{"compound": "clean RuAl(110) surface after uptake of 12.0 F atoms/nm²", "system": "reaction 1/2 F2(g) → F(surface), 1.00 nm² supercell", "method": "RPBE//r2SCAN+rVV10", "remark": "r2SCAN+rVV10 missed its lab check; a rebuilt layer, which a real surface needn't reach; r2SCAN+rVV10's magnetism here may be an artefact", "average reaction energy from zero to this coverage [eV]": -3.76, "mean differential reaction energy over the coverage step from 8.0 per nm² to this coverage [eV]": -3.86}
{"compound": "melt-quenched amorphous InGaZnO4 (quench rate 270 K/ps)", "system": "In atom (with a share of the trapped electrons; neighbours O at 2.17, 2.24, 2.25 and 2.55 Å; nearest metal In at 2.86 Å; 0.99 Å from the defect) at an O vacancy (charge 0; the missing O was bonded to 2 In and 1 Ga; nearest metals In at 1.0 Å, In at 2.2 Å, Ga at 2.9 Å, Ga at 3.4 Å and Zn at 3.7 Å)", "method": "r2SCAN ΔSCF", "remark": "not checked against measurements; a learned potential made the glass; the structure isn't a minimum in HSE06", "In 3d chemical shift in binding energy, referenced to the average of all In sites in the defect-free film [eV]": -0.14}
{"compound": "atomic O adlayer on Si-terminated NbSi2(10-12)", "system": "supercell area of 1.53 nm²", "method": "rev-vdW-DF2", "remark": "not checked against measurements; the surface itself rearranges; at best metastable in rev-vdW-DF2; may be far too high, as forms that rebuild the surface were set aside", "average formation energy per adsorbate at a coverage of 21.5 nm⁻², relative to gas-phase O2 [eV]": -3.55}
{"compound": "layer of adsorbed CH3CH(CH3)O on Si-terminated TiSi(210) (lattice parameters b < c < a)", "system": "supercell area of 0.97 nm²", "method": "RPBE//rev-vdW-DF2", "remark": "not checked against measurements; the surface itself rearranges; at best metastable in rev-vdW-DF2; a forced packing, past saturation", "ΔEf per adsorbate at θ = 7.2 nm⁻² (ref. CH4(g), H2O(g), H2(g)) [eV]": 3.96}